First-principles data

Zr$_2$CuGeSi$_3$(0 1 0) surface [Cmcm] | r²SCAN | surface energy per unit area 1.96 J m-2
cubic antiperovskite Mg$_3$PN | r²SCAN | elastic shear modulus 85.9 GPa | elastic modulus 200 GPa